First-principles data

[PET-OMAD-S (machine-learned potential)] La4SnTe4 (C2/m): lowest zone-center optical phonon frequency (negative if imaginary) = 40.54 cm⁻¹
[vdW-DF-C09] Ba2ZnO3 (P-3m1): lowest zone-center optical phonon frequency (negative if imaginary) = -111.3 cm⁻¹
[PET-OMat-S (machine-learned potential)] MoNi2Zn (P4/mmm, #123): lowest zone-center optical phonon frequency (negative if imaginary) = 138.7 cm⁻¹
[DFT (PBEsol)] SnSi3O8 (C2, #5), under biaxial strain of +1.5% in the (001) plane: lowest zone-center optical phonon frequency (negative if imaginary) = 66.52 cm⁻¹, average ε∞ = 2.476, long-wavelength refractive index n∞ averaged over polarisation directions = 1.574